Q: What does PET-MAD-S 1.6 (machine-learned potential) give for monoclinic Sr$_2$LaTaAs$_4$(100) [No. 12] (film thickness 7.1 Å)?
A: The specific surface energy is 1.32 J/m².

Task: estimate the DFT-PBEsol result for orthorhombic Ta$_2$WMo$_2$(010) [No. 69] (film thickness 9.1 Å).
Answer: specific surface energy 2.94 J/m²

Q: What does DFT-PBE give for rhombohedral CoFe(11$\bar{2}$0) [No. 166] (film thickness 5.1 Å)?
A: The specific surface energy is 2.36 J/m².

Q: What does DFT (LDA) give for zinc-blende HgTe(110) (film thickness 9.2 Å) (remark: doubtful: it includes the strain energy of another functional's geometry)?
A: The specific surface energy is 0.28 J/m².

Q: What does DFT-r2SCAN give for the (001) surface of MnP-type WP [Pnma] (12.5 Å film)?
A: The specific surface energy is 2.32 J/m².

Q: What does DFT-PBE give for the (110) surface of TaNb3 [Fm-3m] (9.4 Å film)?
A: The specific surface energy is 2.15 J/m².

Task: estimate the DFT-PBE result for the (010) surface of HfZr2Ni3Al3 [Amm2] (17.8 Å film).
Answer: specific surface energy 2.10 J/m²

Task: estimate the DFT-r2SCAN result for tetragonal RbNaF$_2$(110) [No. 123] (film thickness 13.2 Å).
Answer: specific surface energy 0.01 J/m²

Task: estimate the rigid-ion Morse (force field) result for theta-Al$_2$O$_3$(100) (film thickness 5.8 Å).
Answer: specific surface energy 1.70 J/m²
Experimentally, Al2O3 (phase not stated) has a mean surface energy of 0.905 J/m² (polycrystal).

Q: What does DFT (LDA) give for the (111) surface of Ru2P [Fm-3m] (15.8 Å film) (remark: doubtful: it includes the strain energy of another functional's geometry)?
A: The specific surface energy is 2.24 J/m².

Q: What does DFT (LDA) give for tetragonal FeSn$_2$(101) [No. 140] (film thickness 8.1 Å) (remark: not the ground state; doubtful: it includes the strain energy of another functional's geometry)?
A: The specific surface energy is 1.15 J/m².

Task: estimate the PET-MAD-S 1.6 (machine-learned potential) result for orthorhombic HfO$_2$(001) [No. 61] (film thickness 10.2 Å).
Answer: specific surface energy 1.86 J/m²

Task: estimate the DFT (LDA) result for monoclinic SnGe$_2$STe$_2$(010) [No. 8] (film thickness 6.3 Å) (remark: doubtful: it includes the strain energy of another functional's geometry).
Answer: specific surface energy 0.48 J/m²

Task: estimate the DFT-r2SCAN result for B2 ScAl(110) [No. 221] (film thickness 11.8 Å) (remark: doubtful: it includes the strain energy of another functional's geometry).
Answer: specific surface energy 1.38 J/m²

Task: estimate the r2SCAN+D3(BJ) result for trigonal InAlPSb(11$\bar{2}$0) [No. 156] (film thickness 4.3 Å) (remark: doubtful: it includes the strain energy of another functional's geometry).
Answer: specific surface energy 0.45 J/m²

Q: What does MEAM (force field) give for orthorhombic Co$_3$Cu$_2$(001) [No. 71] (film thickness 19.0 Å)?
A: The specific surface energy is 1.54 J/m².

Task: estimate the r2SCAN+D4+SOC result for orthorhombic AlGa$_2$N$_3$(100) [No. 44] (film thickness 7.9 Å) (remark: doubtful: it includes the strain energy of another functional's geometry).
Answer: specific surface energy 2.42 J/m²

Task: estimate the optB88-vdW result for rhombohedral GaBP$_2$(11$\bar{2}$0) [No. 160] (film thickness 7.0 Å) (remark: doubtful: it includes the strain energy of another functional's geometry).
Answer: specific surface energy 0.79 J/m²

Q: What does DFT-PBE give for tetragonal ZrAl$_3$(100) (film thickness 10.0 Å) (remark: doubtful: it includes the strain energy of another functional's geometry)?
A: The specific surface energy is 1.67 J/m².

Task: estimate the MACE-MPA-0 (machine-learned potential) result for Pt2Mo-type VNi$_2$(001) [No. 71] (film thickness 3.8 Å).
Answer: specific surface energy 2.54 J/m²

Task: estimate the PET-OMAD-S (machine-learned potential) result for hexagonal Pd$_2$Si(10$\bar{1}$0) (film thickness 11.2 Å).
Answer: specific surface energy 1.69 J/m²

Task: estimate the PET-MAD-S 1.6 (machine-learned potential) result for orthorhombic WMoGe$_2$Si$_2$(010) [No. 65] (film thickness 12.1 Å).
Answer: specific surface energy 1.58 J/m²

Q: What does BLYP give for tetragonal Fe$_2$CoAl(110) [No. 123] (film thickness 5.8 Å) (remark: doubtful: it includes the strain energy of another functional's geometry)?
A: The specific surface energy is 1.52 J/m².

Task: estimate the DFT-r2SCAN result for monoclinic MgGeO$_3$(001) [No. 12] (film thickness 11.9 Å) (remark: doubtful: it includes the strain energy of another functional's geometry).
Answer: specific surface energy 1.07 J/m²

Q: What does DFT-r2SCAN give for the (10-10) surface of WAl5 [P6322] (4.3 Å film)?
A: The specific surface energy is 2.10 J/m².

Task: estimate the DFT-PBE result for trigonal LiAg$_2$(0001) [No. 164] (film thickness 20.4 Å).
Answer: specific surface energy 0.55 J/m²

Task: estimate the DFT (LDA) result for hexagonal Mo$_3$CrN$_4$(11$\bar{2}$0) [No. 187] (film thickness 4.2 Å) (remark: doubtful: it includes the strain energy of another functional's geometry).
Answer: specific surface energy 2.86 J/m²

Task: estimate the WC result for the (11-20) surface of ZrN [P63/mmc] (11.1 Å film) (remark: doubtful: it includes the strain energy of another functional's geometry).
Answer: specific surface energy 2.77 J/m²

Task: estimate the DFT (LDA) result for cubic TiCoBi(110) [No. 216] (film thickness 4.2 Å) (remark: doubtful: it includes the strain energy of another functional's geometry).
Answer: specific surface energy 1.59 J/m²

Q: What does PBE+D3(BJ) give for the (100) surface of GeSiO4 [Pmn21] (8.4 Å film) (remark: doubtful: it includes the strain energy of another functional's geometry)?
A: The specific surface energy is 2.31 J/m².

Q: What does CHGNet 0.3.0 (machine-learned potential) give for the (010) surface of RuWO5 [Amm2] (5.9 Å film)?
A: The specific surface energy is 0.52 J/m².

Q: What does vdW-DF-cx give for monoclinic Cs$_2$KRbS$_6$(010) [No. 8] (film thickness 11.4 Å) (remark: doubtful: it includes the strain energy of another functional's geometry)?
A: The specific surface energy is 0.40 J/m².